{"compound": "PdCd2Cu2Au2", "space_group": "Pmm2", "system": "1 + 1 superlattice", "method": "r2SCAN meta-GGA", "remark": "doubtful: the cells may differ in a second way, such as a distortion that only some of them made, so their differences needn't come from the stated change", "mean distance from Cu to its 8 nearest neighbours [Å]": 2.704, "mean distance from Cd to its 8 nearest neighbours [Å]": 2.825}